| compound | case | theory | remark | result |
|---|---|---|---|---|
| TbTe (100) deposited on MnTe (11-20) | - | r²SCAN+rVV10 with HSE06 band edges | this method failed a lab check: a barrier's change between two metals on one substrate; 4f levels left out | φ_Bn 0.20 eV; φ_Bp 0.86 eV |
| CoSi2(001)/Si(001) interface, sevenfold-coordinated structure, with Ni substituted for Co | 1.69×10¹⁴ per cm² | r²SCAN | an idealized interface; this method failed its lab check | ΔSBH for electrons (doped − undoped) -0.03 eV |